DFT results

karelianite (vanadium sesquioxide), (0001) face, 4.7 Å film
functional: PBEsol
density of states within about 0.2 eV of the Fermi energy: 0.728 states/eV per atom
spin polarization ratio near the Fermi energy: 64.72 %
largest single-site spin moment (m_max): 1.888 μB

CuAl2-type diiron boride, (101) face, 8.0 Å film
functional: BLYP
density of states within about 0.2 eV of the Fermi energy: 0.816 states/eV per atom
spin polarization ratio near the Fermi energy: -31.67 %
largest single-site spin moment (m_max): 2.406 μB

tetragonal Fe2CoNi2 (space group I4/mmm), (110) face, 7.0 Å film
functional: PBE
density of states within about 0.2 eV of the Fermi energy: 1.130 states/eV per atom
spin polarization ratio near the Fermi energy: -69.71 %
largest single-site spin moment (m_max): 2.988 μB

rhombohedral K4ZnCSe (space group R3m), (11-20) face, 11.1 Å film
functional: PBEsol
remark: doubtful
density of states within about 0.2 eV of the Fermi energy: 0.194 states/eV per atom